{"compound": "Zr4CN3", "space_group": "Pmmm", "method": "MACE-MPA-0 (machine-learned potential)", "remark": "without LO-TO splitting", "highest-frequency Γ mode without LO–TO splitting [cm⁻¹]": 524}
{"compound": "CoPt₂Ni₉", "space_group": "P4/mmm", "method": "EAM (force field)", "remark": "without LO-TO splitting", "highest-frequency Γ mode without LO–TO splitting [cm⁻¹]": 305}
{"compound": "ordered HgSe₀.₈Te₀.₂", "space_group": "Imm2", "method": "PET-OMAD-S (machine-learned potential)", "remark": "without LO-TO splitting", "highest-frequency Γ mode without LO–TO splitting [cm⁻¹]": 172}
{"compound": "Si₃C₅", "space_group": "P4̄3m", "method": "GFN1-xTB (tight binding)", "remark": "without LO-TO splitting", "highest-frequency Γ mode without LO–TO splitting [cm⁻¹]": 827}